We ran HISS on NbNiAs (Pnma, No. 62) and found that its calculated bandgap is 0.00 eV. When ScNiP (Pnma, No. 62) is calculated with AM05, the calculated bandgap is 0.00 eV. When a (100) slab of Nb₈Ir (I4/mmm, No. 139) (4.8 Å thick film) is calculated with DFT (PBEsol), the calculated bandgap is 0.00 eV. We ran HSE06 hybrid DFT on a (100) slab of GaAl₂AsSb₂ (I-4m2, No. 119) (8.5 Å thick film) and found that its calculated bandgap is 1.26 eV. When Ga₂AlAsSe₃ (Cm, No. 8) is calculated with HSE06 hybrid DFT, the calculated bandgap is 1.23 eV. We ran WC on BSiGeP (P-4, No. 81) and found that its calculated bandgap is 0.25 eV. We ran DFT (PBEsol) on Rb₂TeO₂F₄ (I4/m, No. 87) and found that its calculated bandgap is 3.31 eV. When a (010) slab of CoTi₂S₄ (C2/m, No. 12) (6.6 Å thick film) is calculated with HSE06 hybrid DFT, the calculated bandgap is 0.00 eV. When NbO₂ (Cmcm, No. 63) is calculated with r2SCAN meta-GGA, the calculated bandgap is 0.00 eV. In the lab, NbO2 (I41/a) shows a band gap of 0.88 eV. We ran DFT (PBEsol) on the (010) surface of InSn5 (Cmmm) (14.4 Å film) and found that its calculated bandgap is 0.00 eV. When NbCr₂Se₅S (Cm, No. 8) is calculated with HSE06 hybrid DFT, the calculated bandgap is 0.00 eV. When a (100) slab of SrScSb (P4/nmm, No. 129) (4.5 Å thick film) is calculated with WC, the calculated bandgap is 0.00 eV. When a (100) slab of Cs₂RbMnO₄ (Imm2, No. 44) (6.3 Å thick film) is calculated with HSE06 hybrid DFT, the calculated bandgap is 2.61 eV. We ran HISS on a (11-20) slab of Zr₃NbC₂N₂ (P-6m2, No. 187) (4.8 Å thick film) and found that its calculated bandgap is 0.00 eV. We ran HISS on Bi2AsSe (R-3m) and found that its calculated bandgap is 0.00 eV. We ran HSE06 hybrid DFT on a (311) slab of Pd (3.5 Å thick film) and found that its calculated bandgap is 0.00 eV. As measured, bulk Pd (Fm-3m) has a band gap of 0 eV (a metal, no gap). We ran HSE06 hybrid DFT on PtPdTe4 (C2/m) and found that its calculated bandgap is 0.00 eV. We ran HSE06 hybrid DFT on a (10-10) slab of Ca₃RhGa₃Ge₂ (P-62m, No. 189) (11.9 Å thick film) and found that its calculated bandgap is 0.00 eV. We ran HISS on the (11-20) surface of LaPdP (P63/mmc) (4.2 Å film) and found that its calculated bandgap is 1.36 eV. We ran optPBE-vdW on Nb8Zr (C2/m) and found that its calculated bandgap is 0.00 eV. We ran r2SCAN+SOC on MgPd₇Sb₂As₂ (C2/m, No. 12) and found that its calculated bandgap is 0.00 eV. When FeSO₄ (Pmn2₁, No. 31) is calculated with HSE06 hybrid DFT (remark: not the ground state), the calculated bandgap is 4.11 eV. When a (100) slab of BaScSn (P4/nmm, No. 129) (12.4 Å thick film) is calculated with HSE06 hybrid DFT, the calculated bandgap is 0.00 eV. When Ti₂NAs (R3m, No. 160) is calculated with SCAN+rVV10, the calculated bandgap is 0.00 eV.